DFT results

With r²SCAN+D3(BJ)-ATM, we obtain for the (11-20) face of rhombohedral Ga2ZnPdSc4 [#166] (film thickness 11.7 Å) a surface formation energy of 1.5 J m⁻².

With vdW-DF-cx, we obtain for TiRu$_2$NiAl$_2$ intermetallic [P4mm, No. 99] a density of states within about 0.4 eV of the Fermi energy of 0.428 states/eV per atom.

With r2SCAN meta-GGA, we obtain for Sn$_{\mathrm{Ta}}$ in a sheet of PtTa$_2$Se$_6$ (platinum tantalum selenide) (1 in 6) a lattice constant a of 3.448 angstrom, a lattice constant b of 19.19 angstrom, a thickness between the outermost atoms of 4.042 angstrom, an average distance from the dopant site to its 7 nearest neighbors of 2.792 angstrom and a ΔA$_{atom}$/A$_{atom}$ of 1.869 %.

With DFT (PBEsol), we obtain for neutral V$_{\mathrm{Cu}}$ in CuAlF$_6$ (copper aluminum fluoride) [R-3, No. 148] (32-atom cell, from the pure elements) a formation energy E$_f$ of 8.6 eV.

With r2SCAN meta-GGA, we obtain for W substituting for Sn in rock-salt SnSe [Fm-3m] (1 in 16) (remark: doubtful: the moment doesn't fit the electron count, so bands are partly filled on this k-mesh) a total spin magnetic moment of the cell of 3.273 Bohr magnetons and a highest spin magnetic moment among all atomic sites of 2.082 Bohr magnetons.

With HSE06 hybrid DFT, we obtain for LaLuO$_3$ (lanthanum lutetium oxide) [R-3, No. 148] a formation energy from the elements of -3.6 eV per atom.

Calculations on neutral V$_{\mathrm{Bi}}$ in Sr$_2$ZnAsBi [Cmc2$_1$, No. 36] (30-atom cell) with r²SCAN+D3(BJ)+SOC yield a calculated max. energy gap near E$_F$ of 0.340 eV and a calculated highest occupied to lowest unoccupied eigenvalue gap of 0.000 eV.

Calculations on La$_4$Cd$_2$Zn$_2$Sb$_3$PO$_4$ [Fmm2, No. 42] with MACE-MPA-0 (machine-learned potential) yield a formation energy from the elements of -1.8 eV per atom.

With rev-vdW-DF2, we obtain for ordered Sn$_{0.4}$Ge$_{0.2}$Si$_{0.4}$ [C2/m, No. 12] (remark: doubtful) a density of states within about 0.4 eV of the Fermi energy of 0.181 states/eV per atom.

With HSE06 hybrid DFT, we obtain for a (010) slab of LaZn$_5$Ga$_2$ intermetallic [Immm, No. 71] (14.1 Å film) an electron work function of 4.1 eV.

Calculations on the (001) surface of Ta6Cr5Mn [Immm] (6.5 Å film) with rMS-RPBEl yield an electron work function of 4.5 eV.

Calculations on In$_{\mathrm{Ag}}$ (site 1 of 3) in ordered BaAg$_2$Ga$_{1.5}$Al$_{0.5}$ [C222, No. 21] (1 in 12) with DFT (PBEsol) yield a ΔE$_{sub}$ of -0.5 eV.

Calculations on neutral Vac$_{\mathrm{Mo}}$ (site 2 of 3) in V$_4$Mo$_5$ intermetallic [C2/m, No. 12] (36-atom cell, V-rich) with MACE-MPA-0 (machine-learned potential) yield a formation energy E$_f$ of 3.4 eV.

With r²SCAN+SOC, we obtain for Pb substituting for Sb (site 1 of 2) in Sc8SnSb5 [I-4] (1 in 10) (remark: doubtful: it includes the strain energy of another functional's geometry) a ΔE$_{sub}$ of 1.0 eV.

Calculations on neutral In$_{\mathrm{P}}$ (site 1 of 4) in ordered In$_{0.25}$Al$_{0.75}$P [Pm, No. 6] (32-atom cell, from the pure elements) with WC (remark: doubtful: it includes the strain energy of another functional's geometry) yield a formation energy E$_f$ of 3.8 eV.

With BEEF-vdW, we obtain for neutral V$_{\mathrm{Pt}}$ in Fe$_3$CoPtNi$_3$ intermetallic [Fmmm, No. 69] (32-atom cell, from the pure elements) (remark: doubtful: it includes the strain energy of another functional's geometry) a formation energy E$_f$ of 1.6 eV.